First-principles data

clean TiN(100), surface Ti atom (bonded to 5 N, and to N of the adsorbate; level with the adsorbate-free surface's top heavy atom; one of 3 alike) beside intact adsorbed HfCp(NMe2)3, coverage 0.86 per nm²; PBEsol ΔSCF on r²SCAN+rVV10 geometries (remark: its lab check passed, but had no case like this; its calibration, in a metal, may not carry over); binding energy Eb of the titanium 2p3/2 level with respect to the Fermi energy after calibration to one experimental line: 454.89 eV
clean C54-TiSi2(001) slab, surface Ti atom (bonded to 8 Si, and to C of the adsorbate; level with the adsorbate-free surface's top heavy atom) beside reacted octafluorocyclobutane (split into F (on Ti), C4F5 (on Ti) and 2 × F (on Si and Ti)), coverage 0.64 per nm²; PBEsol ΔSCF on r²SCAN+rVV10 geometries (remark: its lab check passed, but had no case like this; the thin slab distorts; the surface is metastable, as it has a lower form; its calibration, in a metal, may not carry over; other products may be lower); binding energy Eb of the titanium 2p3/2 level with respect to the Fermi energy after calibration to one experimental line: 453.86 eV